CaAl2Si2O7(OH)2·H2O in Pna21 by r2SCAN meta-GGA -> density 3.11 g/cm³, energy above competing phases -3 meV/atom, cohesive energy 5.53 eV/atom [experiment: CaAl2(Si2O7)(OH)2(H2O) (lawsonite, Cmcm): density 3.09 g/cm³]
Ca2SrO3 in Immm by r2SCAN meta-GGA -> density 4.00 g/cm³, energy above competing phases 30 meV/atom, cohesive energy 5.52 eV/atom
YNi15Sb4 in P4/m by r2SCAN meta-GGA -> density 9.43 g/cm³, energy above competing phases 115 meV/atom, cohesive energy 4.31 eV/atom, states at Fermi level 0.63 per eV per atom
ZnBrCl in I212121 by r2SCAN meta-GGA -> density 3.53 g/cm³, cohesive energy 2.58 eV/atom
ScBiS3 in Pnma by r2SCAN+rVV10 -> density 5.23 g/cm³, energy above competing phases 18 meV/atom, cohesive energy 4.51 eV/atom
TiMoAl2 in P4/mmm by r2SCAN meta-GGA -> density 5.34 g/cm³, cohesive energy 4.72 eV/atom, states at Fermi level 0.556 per eV per atom
BeAg2SiSe2S2 in Pc by r2SCAN+rVV10 -> density 4.83 g/cm³, energy above competing phases 54 meV/atom, cohesive energy 3.88 eV/atom
Os5Si4 in R-3m by r2SCAN meta-GGA -> density 14.48 g/cm³, energy above competing phases 150 meV/atom, cohesive energy 6.77 eV/atom, states at Fermi level 0.62 per eV per atom
TiAs in Fm-3m by r2SCAN meta-GGA -> density 5.87 g/cm³, cohesive energy 4.74 eV/atom, states at Fermi level 0.623 per eV per atom
NiAgF3 in Pnma by r2SCAN meta-GGA -> density 6.16 g/cm³, energy above competing phases -9 meV/atom, cohesive energy 3.85 eV/atom
Cu4Rh2Cs2P5 in I4/mmm by DFT (PBEsol) -> density 5.78 g/cm³, energy above competing phases 42 meV/atom, states at Fermi level 0.36 per eV per atom
WC-type MoN by DFT (PBEsol) -> density 9.22 g/cm³, energy above competing phases 111 meV/atom, states at Fermi level 0.53 per eV per atom [experiment: MoN (hexagonal): density 9.2 g/cm³ (298 K)]
Cd4TeSe3 in Pmm2 by r2SCAN+rVV10 -> density 5.66 g/cm³, energy above competing phases 8 meV/atom, cohesive energy 2.66 eV/atom
SnPtK in Pnma by r2SCAN meta-GGA -> density 8.00 g/cm³, energy above competing phases 77 meV/atom, cohesive energy 3.69 eV/atom, states at Fermi level 0.53 per eV per atom
Co3Mn2Ge in Cmmm by r2SCAN meta-GGA -> density 8.55 g/cm³, energy above competing phases 59 meV/atom, cohesive energy 4.27 eV/atom, states at Fermi level 0.52 per eV per atom
Sn13HgSe26 in R-3 by r2SCAN+rVV10 -> density 5.92 g/cm³, energy above competing phases 10 meV/atom, cohesive energy 3.33 eV/atom, states at Fermi level 0.07 per eV per atom
Bi2O3 in P63mc by r2SCAN meta-GGA -> density 10.15 g/cm³, energy above competing phases 52 meV/atom, cohesive energy 3.85 eV/atom [experiment: Bi2O3 (P21/c): cohesive energy 1735.6 kJ/mol (298.15 K, enthalpy of atomisation at 298 K); Bi2O3 (α (bismite), P21/c): density 9.371 g/cm³ (298 K, X-ray density)]
In15BSbAs15 in R3m by HSEsol -> density 5.76 g/cm³, energy above competing phases 51 meV/atom
Cu3Ac in P-3 by r2SCAN+rVV10 -> density 8.33 g/cm³, cohesive energy 4.00 eV/atom
Zr24K11N36 in P-31m by r2SCAN meta-GGA -> density 5.05 g/cm³, energy above competing phases 11 meV/atom, cohesive energy 6.03 eV/atom, states at Fermi level 0.23 per eV per atom
TiMg2O4 in Pnma by r2SCAN meta-GGA -> density 3.41 g/cm³, energy above competing phases 68 meV/atom, cohesive energy 5.88 eV/atom [experiment: TiMg2O4 (Fd-3m): density 3.52 g/cm³ (293 K)]
W3V2O14 in P21/m by r2SCAN+D4 -> density 5.92 g/cm³, energy above competing phases 16 meV/atom
TiMg2O3 in P-6m2 by r2SCAN meta-GGA -> density 4.27 g/cm³, energy above competing phases 88 meV/atom, cohesive energy 5.60 eV/atom
Ag3VO4 in C2/c by r2SCAN meta-GGA -> density 6.30 g/cm³, energy above competing phases -49 meV/atom, cohesive energy 4.34 eV/atom